Task: estimate the scalar-relativistic LDA result for the Si + Sr system (two neutral atoms in free space) (lowest state found, referenced to the free atoms) (remark: not checked against measurements).
Answer: pair potential V(r) at r = 1.1 Å 75.19 eV, pair potential V(r) at r = 1.2 Å 49.85 eV, pair potential V(r) at r = 1.3 Å 32.89 eV, pair potential V(r) at r = 1.4 Å 21.68 eV, pair potential V(r) at r = 1.5 Å 14.28 eV and pair potential V(r) at r = 1.6 Å 9.384 eV

Task: estimate the scalar-relativistic r2SCAN result for an isolated pair of neutral Mg and Sc atoms (lowest electronic state found, relative to the separate atoms) (remark: not checked against measurements).
Answer: pair potential V(r) at r = 0.15 Å 9021.6 eV, pair potential V(r) at r = 0.2 Å 5180.3 eV, pair potential V(r) at r = 0.25 Å 3248.5 eV, pair potential V(r) at r = 0.3 Å 2199.4 eV, pair potential V(r) at r = 0.35 Å 1578.5 eV and pair potential V(r) at r = 0.4 Å 1133.1 eV

Task: estimate the scalar-relativistic CCSD(T) result for the Te + La system (two neutral atoms in free space) (lowest state found, referenced to the free atoms) (remark: not checked against measurements; less sure, as one determinant describes the pair poorly).
Answer: pair potential V(r) at r = 1.8 Å 17.26 eV

Q: What does scalar-relativistic r2SCAN give for the Co + As system (two neutral atoms in free space) (lowest state found, referenced to the free atoms) (remark: not checked against measurements)?
A: The pair potential V(r) at r = 0.6 Å is 780.0 eV, the pair potential V(r) at r = 0.7 Å is 458.5 eV and the pair potential V(r) at r = 0.8 Å is 273.2 eV.

Q: What does scalar-relativistic ωB97M-V give for a free pair of neutral copper atoms (lowest state found, referenced to the free atoms) (remark: not checked against measurements)?
A: The pair potential V(r) at r = 2 Å is -1.715 eV.

Task: estimate the scalar-relativistic PBE0 result for the Si + Sn system (two neutral atoms in free space) (lowest state found, referenced to the free atoms) (remark: not checked against measurements).
Answer: pair potential V(r) at r = 2.2 Å -2.266 eV

Task: estimate the scalar-relativistic ωB97M-V result for the Cl + Sc system (two neutral atoms in free space) (lowest state found, referenced to the free atoms) (remark: not checked against measurements).
Answer: pair potential V(r) at r = 1 Å 79.32 eV, pair potential V(r) at r = 1.1 Å 52.83 eV, pair potential V(r) at r = 1.2 Å 35.42 eV, pair potential V(r) at r = 1.3 Å 22.56 eV, pair potential V(r) at r = 1.4 Å 13.68 eV and pair potential V(r) at r = 1.5 Å 7.451 eV

Q: What does scalar-relativistic CCSD(T) give for an isolated pair of neutral Si and Ba atoms (lowest electronic state found, relative to the separate atoms) (remark: not checked against measurements)?
A: The pair potential V(r) at r = 2 Å is 2.355 eV, the pair potential V(r) at r = 2.2 Å is 0.443 eV and the pair potential V(r) at r = 2.4 Å is -0.330 eV.

Task: estimate the scalar-relativistic LDA result for the Ne + Os system (two neutral atoms in free space) (lowest state found, referenced to the free atoms) (remark: not checked against measurements; lacks spin-orbit coupling, which matters here).
Answer: pair potential V(r) at r = 1.5 Å 7.719 eV, pair potential V(r) at r = 1.6 Å 4.947 eV, pair potential V(r) at r = 1.8 Å 2.197 eV, pair potential V(r) at r = 2 Å 1.023 eV, pair potential V(r) at r = 2.2 Å 0.446 eV and pair potential V(r) at r = 2.4 Å 0.179 eV

Q: What does scalar-relativistic PBE0 give for an isolated pair of neutral Ti and Zn atoms (lowest electronic state found, relative to the separate atoms) (remark: not checked against measurements)?
A: The pair potential V(r) at r = 0.2 Å is 11974.4 eV, the pair potential V(r) at r = 0.25 Å is 7271.5 eV, the pair potential V(r) at r = 0.3 Å is 4689.7 eV, the pair potential V(r) at r = 0.35 Å is 3197.2 eV, the pair potential V(r) at r = 0.4 Å is 2280.3 eV and the pair potential V(r) at r = 0.45 Å is 1631.1 eV.

Q: What does scalar-relativistic r2SCAN give for the Kr + Xe system (two neutral atoms in free space) (lowest state found, referenced to the free atoms) (remark: this method missed its lab check on noble gases' repulsion below 80 eV)?
A: The pair potential V(r) at r = 2.2 Å is 6.924 eV, the pair potential V(r) at r = 2.4 Å is 3.880 eV, the pair potential V(r) at r = 2.6 Å is 2.130 eV, the pair potential V(r) at r = 2.8 Å is 1.141 eV, the pair potential V(r) at r = 3 Å is 0.591 eV and the pair potential V(r) at r = 3.25 Å is 0.244 eV.

Task: estimate the scalar-relativistic ωB97M-V result for the Ca + Re system (two neutral atoms in free space) (lowest state found, referenced to the free atoms) (remark: not checked against measurements).
Answer: pair potential V(r) at r = 0.3 Å 8541.7 eV, pair potential V(r) at r = 0.35 Å 5708.9 eV, pair potential V(r) at r = 0.4 Å 3921.7 eV, pair potential V(r) at r = 0.45 Å 2748.2 eV, pair potential V(r) at r = 0.5 Å 1974.0 eV and pair potential V(r) at r = 0.6 Å 1090.2 eV